crystal, method, computed VBM–CBM gap [eV]
Sr2PbO4-type cadmium stannate, MGGAC, 1.42